First-principles data

With GGA-PBE, we obtain for ordered TaAs<sub>0.5</sub>P<sub>0.5</sub> (Imm2) (+1% (001) biaxial strain, out-of-plane dimension fixed) a density of states within about 0.2 eV of the Fermi level of 0.145 states/eV per atom, an energy relative to the unstrained cell of 4.746 meV/atom and a mean in-plane stress, positive in tension of 4.530 GPa.